Computed values

* Li<sub>10</sub>SSe<sub>4</sub> (space group R-3m, #166): r2SCAN shifted to the HSE06 gap photon energy hν at the 1 per micron onset of direct absorption 4.56 eV, computed absorption onset energy minus bandgap 0.74 eV, photon energy hν at the 10 per micron onset of direct absorption 5.23 eV, direct optical absorption coefficient α at λ = 589 nm 0.00 per μm, limiting efficiency of a 0.5-micrometre-thick solar cell based on the direct absorption spectrum 0.0 %
* low-temperature AsLi<sub>3</sub>O<sub>4</sub>: r2SCAN shifted to the HSE06 gap photon energy hν at the 1 per micron onset of direct absorption 6.78 eV, computed absorption onset energy minus bandgap 0.28 eV, photon energy hν at the 10 per micron onset of direct absorption 7.12 eV, direct optical absorption coefficient α at λ = 589 nm 0.00 per μm, limiting efficiency of a 0.5-micrometre-thick solar cell based on the direct absorption spectrum 0.0 %
* BBa<sub>2</sub>FN<sub>2</sub> (space group Pnma, #62): r2SCAN shifted to the HSE06 gap photon energy hν at the 1 per micron onset of direct absorption 3.96 eV, computed absorption onset energy minus bandgap 0.27 eV, photon energy hν at the 10 per micron onset of direct absorption 4.19 eV, direct optical absorption coefficient α at λ = 589 nm 0.00 per μm, limiting efficiency of a 0.5-micrometre-thick solar cell based on the direct absorption spectrum 0.1 %
* C<sub>6</sub>H<sub>7</sub>O<sub>3</sub>F (space group P1, #1): r2SCAN+rVV10 shifted to the HSE06 gap photon energy hν at the 1 per micron onset of direct absorption 7.24 eV, computed absorption onset energy minus bandgap 0.47 eV, photon energy hν at the 10 per micron onset of direct absorption 8.65 eV, direct optical absorption coefficient α at λ = 589 nm 0.00 per μm, limiting efficiency of a 0.5-micrometre-thick solar cell based on the direct absorption spectrum 0.0 %
* Sr3ScCrO6 (space group R-3c): r2SCAN+U shifted to the HSE06 gap photon energy hν at the 1 per micron onset of direct absorption 4.66 eV, computed absorption onset energy minus bandgap 0.01 eV, photon energy hν at the 10 per micron onset of direct absorption 4.73 eV, direct optical absorption coefficient α at λ = 589 nm 0.00 per μm, limiting efficiency of a 0.5-micrometre-thick solar cell based on the direct absorption spectrum 0.0 %
* Rb2PtCl4 (space group P4/mmm): r2SCAN+rVV10 shifted to the HSE06 gap photon energy hν at the 1 per micron onset of direct absorption 5.35 eV, computed absorption onset energy minus bandgap 1.85 eV, photon energy hν at the 10 per micron onset of direct absorption 5.73 eV, direct optical absorption coefficient α at λ = 589 nm 0.00 per μm, limiting efficiency of a 0.5-micrometre-thick solar cell based on the direct absorption spectrum 0.0 %
* CCeFO<sub>3</sub> (space group P-62c, #190): r2SCAN+U shifted to the HSE06 gap photon energy hν at the 1 per micron onset of direct absorption 4.72 eV, computed absorption onset energy minus bandgap 0.09 eV, photon energy hν at the 10 per micron onset of direct absorption 7.58 eV, direct optical absorption coefficient α at λ = 589 nm 0.00 per μm, limiting efficiency of a 0.5-micrometre-thick solar cell based on the direct absorption spectrum 0.0 %
* CoO<sub>5</sub>Sr<sub>2</sub>Tl (space group Cmc2<sub>1</sub>, #36): r2SCAN+U shifted to the HSE06 gap photon energy hν at the 1 per micron onset of direct absorption 2.98 eV, computed absorption onset energy minus bandgap 0.37 eV, photon energy hν at the 10 per micron onset of direct absorption 3.21 eV, direct optical absorption coefficient α at λ = 589 nm 0.00 per μm, limiting efficiency of a 0.5-micrometre-thick solar cell based on the direct absorption spectrum 4.5 %
* Cs<sub>3</sub>HI<sub>2</sub> (space group P-3m1, #164): r2SCAN+rVV10 shifted to the HSE06 gap photon energy hν at the 1 per micron onset of direct absorption 4.21 eV, computed absorption onset energy minus bandgap 0.17 eV, photon energy hν at the 10 per micron onset of direct absorption 4.62 eV, direct optical absorption coefficient α at λ = 589 nm 0.00 per μm, limiting efficiency of a 0.5-micrometre-thick solar cell based on the direct absorption spectrum 0.0 %
* Sr6Bi2Ga12O27 (space group R3): r2SCAN shifted to the HSE06 gap + SOC photon energy hν at the 1 per micron onset of direct absorption 4.41 eV, computed absorption onset energy minus bandgap 0.24 eV, photon energy hν at the 10 per micron onset of direct absorption 4.81 eV, direct optical absorption coefficient α at λ = 589 nm 0.00 per μm, limiting efficiency of a 0.5-micrometre-thick solar cell based on the direct absorption spectrum 0.0 %
* Cl<sub>4</sub>CrLi<sub>2</sub> (space group C2/m, #12): r2SCAN+U shifted to the HSE06 gap photon energy hν at the 1 per micron onset of direct absorption 3.35 eV, computed absorption onset energy minus bandgap 0.08 eV, photon energy hν at the 10 per micron onset of direct absorption 6.32 eV, direct optical absorption coefficient α at λ = 589 nm 0.00 per μm, limiting efficiency of a 0.5-micrometre-thick solar cell based on the direct absorption spectrum 1.4 %
* B<sub>2</sub>Br<sub>8</sub>Sr (space group C2/c, #15): r2SCAN+rVV10 shifted to the HSE06 gap photon energy hν at the 1 per micron onset of direct absorption 5.66 eV, computed absorption onset energy minus bandgap 0.12 eV, photon energy hν at the 10 per micron onset of direct absorption 6.23 eV, direct optical absorption coefficient α at λ = 589 nm 0.00 per μm, limiting efficiency of a 0.5-micrometre-thick solar cell based on the direct absorption spectrum 0.0 %
* LiBaScF6 (space group P-31c): r2SCAN shifted to the HSE06 gap photon energy hν at the 1 per micron onset of direct absorption 9.46 eV, computed absorption onset energy minus bandgap 0.02 eV, photon energy hν at the 10 per micron onset of direct absorption 9.58 eV, direct optical absorption coefficient α at λ = 589 nm 0.00 per μm, limiting efficiency of a 0.5-micrometre-thick solar cell based on the direct absorption spectrum 0.0 %
* gamma-CK<sub>2</sub>O<sub>3</sub>: r2SCAN shifted to the HSE06 gap photon energy hν at the 1 per micron onset of direct absorption 7.24 eV, computed absorption onset energy minus bandgap 1.48 eV, photon energy hν at the 10 per micron onset of direct absorption 8.34 eV, direct optical absorption coefficient α at λ = 589 nm 0.00 per μm, limiting efficiency of a 0.5-micrometre-thick solar cell based on the direct absorption spectrum 0.0 %
* BaCl<sub>4</sub>Mn (space group I4<sub>1</sub>/amd, #141): r2SCAN+U+rVV10 shifted to the HSE06 gap photon energy hν at the 1 per micron onset of direct absorption 5.88 eV, computed absorption onset energy minus bandgap 0.05 eV, photon energy hν at the 10 per micron onset of direct absorption 6.80 eV, direct optical absorption coefficient α at λ = 589 nm 0.00 per μm, limiting efficiency of a 0.5-micrometre-thick solar cell based on the direct absorption spectrum 0.0 %
* Br<sub>6</sub>CdU (space group C2/m, #12): r2SCAN+rVV10 shifted to the HSE06 gap photon energy hν at the 1 per micron onset of direct absorption 3.17 eV, computed absorption onset energy minus bandgap 0.21 eV, photon energy hν at the 10 per micron onset of direct absorption 4.69 eV, direct optical absorption coefficient α at λ = 589 nm 0.00 per μm, limiting efficiency of a 0.5-micrometre-thick solar cell based on the direct absorption spectrum 1.3 %
* Li2PoO3 (space group Cmme): r2SCAN shifted to the HSE06 gap + SOC photon energy hν at the 1 per micron onset of direct absorption 3.97 eV, computed absorption onset energy minus bandgap 0.05 eV, photon energy hν at the 10 per micron onset of direct absorption 4.24 eV, direct optical absorption coefficient α at λ = 589 nm 0.00 per μm, limiting efficiency of a 0.5-micrometre-thick solar cell based on the direct absorption spectrum 0.0 %
* Br<sub>2</sub>FLa (space group P6<sub>3</sub>/mmc, #194): r2SCAN+rVV10 shifted to the HSE06 gap photon energy hν at the 1 per micron onset of direct absorption 4.98 eV, computed absorption onset energy minus bandgap 0.05 eV, photon energy hν at the 10 per micron onset of direct absorption 5.28 eV, direct optical absorption coefficient α at λ = 589 nm 0.00 per μm, limiting efficiency of a 0.5-micrometre-thick solar cell based on the direct absorption spectrum 0.0 %
* BaBr<sub>2</sub>EuI<sub>2</sub> (space group P2/c, #13): r2SCAN+rVV10 shifted to the HSE06 gap photon energy hν at the 1 per micron onset of direct absorption 3.79 eV, computed absorption onset energy minus bandgap 0.11 eV, photon energy hν at the 10 per micron onset of direct absorption 6.48 eV, direct optical absorption coefficient α at λ = 589 nm 0.00 per μm, limiting efficiency of a 0.5-micrometre-thick solar cell based on the direct absorption spectrum 0.3 %
* O<sub>2</sub>SrZn (space group I-42d, #122): r2SCAN shifted to the HSE06 gap photon energy hν at the 1 per micron onset of direct absorption 3.65 eV, computed absorption onset energy minus bandgap 0.07 eV, photon energy hν at the 10 per micron onset of direct absorption 5.13 eV, direct optical absorption coefficient α at λ = 589 nm 0.00 per μm, limiting efficiency of a 0.5-micrometre-thick solar cell based on the direct absorption spectrum 0.7 %
* C<sub>9</sub>H<sub>14</sub>O<sub>5</sub> (space group P2<sub>1</sub>, #4): r2SCAN+rVV10 shifted to the HSE06 gap photon energy hν at the 1 per micron onset of direct absorption 6.17 eV, computed absorption onset energy minus bandgap 0.01 eV, photon energy hν at the 10 per micron onset of direct absorption 7.45 eV, direct optical absorption coefficient α at λ = 589 nm 0.00 per μm, limiting efficiency of a 0.5-micrometre-thick solar cell based on the direct absorption spectrum 0.0 %
* N<sub>3</sub>Na<sub>2</sub>Re (space group Cmc2<sub>1</sub>, #36): r2SCAN shifted to the HSE06 gap photon energy hν at the 1 per micron onset of direct absorption 2.88 eV, computed absorption onset energy minus bandgap 0.19 eV, photon energy hν at the 10 per micron onset of direct absorption 3.72 eV, direct optical absorption coefficient α at λ = 589 nm 0.00 per μm, limiting efficiency of a 0.5-micrometre-thick solar cell based on the direct absorption spectrum 5.6 %
* H<sub>5</sub>Li<sub>7</sub>N<sub>4</sub> (space group Pna2<sub>1</sub>, #33): r2SCAN shifted to the HSE06 gap photon energy hν at the 1 per micron onset of direct absorption 3.92 eV, computed absorption onset energy minus bandgap 0.09 eV, photon energy hν at the 10 per micron onset of direct absorption 4.94 eV, direct optical absorption coefficient α at λ = 589 nm 0.00 per μm, limiting efficiency of a 0.5-micrometre-thick solar cell based on the direct absorption spectrum 0.1 %
* CsTbSiS4 (space group P212121, No. 19): r2SCAN+rVV10 shifted to the HSE06 gap (remark: 4f levels left out) photon energy hν at the 1 per micron onset of direct absorption 4.15 eV, computed absorption onset energy minus bandgap 0.26 eV, photon energy hν at the 10 per micron onset of direct absorption 4.51 eV, direct optical absorption coefficient α at λ = 589 nm 0.00 per μm, limiting efficiency of a 0.5-micrometre-thick solar cell based on the direct absorption spectrum 0.0 %